First-principles data

| Compound | System | Theory | Remark | Result |
|---|---|---|---|---|
| unsupported (101) nanosheet comprising 6 cationic layers of t-HfO₂ (P42/nmc) | indexed on a 3.6 × 3.6 × 5.2 Å cell, 1×2 cell, bare, doped with 1 Si for Hf per 89 Å² cell, dopants in the outermost cation layer | LDA on r2SCAN+rVV10 geometries | not checked against measurements; the doped film is only metastable | Si solution energy E_sol (α-cristobalite as source, monoclinic HfO₂ as by-product) 0.920 eV per Si; doping-induced change in the vacuum level difference (dopant-side surface minus opposite surface) 0.56 eV |
| substrate-free ZrO₂ film with a thickness of 6 cation layers, cut parallel to the (100) plane of the polar Pca21 crystal | polar axis c, 1×2 cell, bare, doped with 1 Si for Zr per 51 Å² cell, dopants in the second cation layer | LDA on r2SCAN+rVV10 geometries | not checked against measurements; includes the doped film's leaving its phase | Si solution energy E_sol (α-cristobalite as source, monoclinic ZrO₂ as by-product) 0.025 eV per Si; doping-induced change in the vacuum level difference (dopant-side surface minus opposite surface) -0.05 eV |